{"compound": "Ta(NH2)Cl4 adsorbed on the nitrogen-terminated (10-11) face of epsilon-phase TaN", "method": "rev-vdW-DF2", "remark": "a bond is so stretched that an adsorbate may be little more than its pieces; some starts fell apart, so it may be short-lived", "nearest-neighbour Ta_ads–N_surf distance [Å]": 2.00, "shortest bond from adsorbate Ta to surface Ta [Å]": 2.95, "nearest-neighbour Cl_ads–Ta_surf distance [Å]": 2.47, "nearest-neighbour N_ads–Ta_surf distance [Å]": 2.17, "maximum Ta-Cl bond length within the adsorbate [Å]": 2.64, "maximum N-H bond length within the adsorbate [Å]": 1.03}